compound, space group, theory, result
Cr₂P₃O₁₀, P2₁/m, r2SCAN+U, mean Bader basin volume (Cr) 8.8 Å³; mean Bader basin volume (P) 2.8 Å³; mean Bader basin volume (O) 14.5 Å³
YCu4P3, P4/mmm, r²SCAN, volume 14.5 Å³/atom